Simulation summary

PdCrO₄ (Imma, no. 74) by DFT-r2SCAN → mean atomic volume 12 Å3/atom
Tl2GeTe2 (R-3m) by DFT-HSE06 → theoretical band-gap energy 0.1 eV
NiAl2O4 (Imma) by r2SCAN+U → E_f -2.8 eV/atom [observed: NiAl2O4 (Fd-3m): formation enthalpy -459.25 kcal/mol, or -2.845 eV/atom (298 K)]
K₂Nb₂WO₉ (Cm, no. 8) by DFT-r2SCAN → E_f -2.6 eV/atom
NaPt2BeAs (I4/mmm) by r2SCAN+rVV10 → theoretical density 10.41 g/cm3, cohesive energy per atom 4.64 eV/atom, density of states at the Fermi energy 0.40 per eV per atom
Cs₂Ag₂F₅ (P4/mmm, no. 123) by r2SCAN+rVV10 → E_f -2.1 eV/atom
Cs₂AgPdBr₅ (P4/mmm, no. 123) by r2SCAN+rVV10 → mean atomic volume 33 Å3/atom
Ti₆Mn₇H₂ (C2, no. 5) by DFT-r2SCAN → frequency of the lowest-lying optic mode at the zone centre 92 cm⁻¹, frequency of the highest optical mode at q = 0 neglecting LO–TO splitting 1443 cm⁻¹
FeF₃ (ferric fluoride) (P6/mmm, no. 191), element: Fe by r2SCAN+U+V → average U value from linear response theory with r²SCAN 5.07 eV, average intersite interaction V with the ligands from r2SCAN linear-response theory 1.37 eV
CsLiFe₂O₄ (Pma2, no. 28) by DFT-r2SCAN → theoretical density 4.21 g/cm3, formation energy with respect to competing phases 46 meV per atom, cohesive energy per atom 4.67 eV/atom
PdSbO4 (Cmmm) by DFT-r2SCAN → mean atomic volume 12 Å3/atom
TlBrO₃ (R3m, no. 160) by DFT-HSE06 → theoretical minimum direct band gap 5.13 eV